Simulation summary

## KLiTiF6 (P312)
r2SCAN meta-GGA results
net spin moment: 0.00 μB per atom

## BiScTe3 (R3m)
r2SCAN+rVV10 results
net spin moment: 0.00 μB per atom

## Ir2LiSm2 (Immm)
r2SCAN meta-GGA results
remark: 4f moments left out
net spin moment: 0.00 μB per atom

## Ca4IrO6 (R-3c)
HSE06 hybrid DFT results
remark: the magnetic order is undecided
net spin moment: 0.09 μB per atom

## ordered Zr0.25Ti0.75N (R-3m)
r2SCAN meta-GGA results
net spin moment: 0.00 μB per atom

## STe2Zn3 (Cc)
r2SCAN+rVV10 results
net spin moment: 0.00 μB per atom

## B6CaNi12 (R-3m)
r2SCAN meta-GGA results
net spin moment: 0.00 μB per atom

## Gd2IrHg (Fm-3m)
r2SCAN+rVV10 results
remark: the magnetic order is undecided
net spin moment: 0.00 μB per atom

## Ag3Bi2Na3 (R-3m)
r2SCAN+rVV10 results
net spin moment: 0.00 μB per atom

## YTi4N6 (C2)
r2SCAN meta-GGA results
net spin moment: 0.00 μB per atom

## elpasolite cesium sodium yttrium chloride
r2SCAN+rVV10 results
net spin moment: 0.00 μB per atom

## CoHfSn (P-62m)
r2SCAN meta-GGA results
net spin moment: 0.00 μB per atom

## B4BeCr5 (P4/m)
r2SCAN meta-GGA results
net spin moment: 0.00 μB per atom

## IrMn3 (P63/mmc)
r2SCAN meta-GGA results
net spin moment: 1.00 μB per atom

## Ba2GeSe2Te2 (P21/m)
r2SCAN+rVV10 results
net spin moment: 0.00 μB per atom

## AuBiNa2 (Cmcm)
r2SCAN meta-GGA results
net spin moment: 0.00 μB per atom

## ordered AgIn0.5Al0.5Te2 (I-4)
r2SCAN+rVV10 results
net spin moment: 0.00 μB per atom

## Fe7Pt (Im-3m)
r2SCAN meta-GGA results
net spin moment: 2.47 μB per atom

## AlHf3N2 (P63/mmc)
r2SCAN meta-GGA results
net spin moment: 0.00 μB per atom

## SrZn2N2 (P-3m1)
HSEsol results
net spin moment: 0.00 μB per atom

## Cu13Ni3 (Im-3m)
r2SCAN meta-GGA results
net spin moment: 0.00 μB per atom

## BFMg2O3 (Pnma)
r2SCAN+rVV10 results
net spin moment: 0.00 μB per atom

## Cu2MgSiS4 (Pmn21)
r2SCAN meta-GGA results
net spin moment: 0.00 μB per atom

## BCaHO3 (P21/c)
r2SCAN meta-GGA results
net spin moment: 0.00 μB per atom